Sr2RuCuO6 (I4/m); PBEsol; cell volume per atom 11.9 Å^3/atom
AgTe2Zn (I-42d), (110) surface, 6.6 Å thick film; r2SCAN; density of electronic states g(E) within roughly 0.2 eV on either side of the Fermi level 1.048 states/eV per atom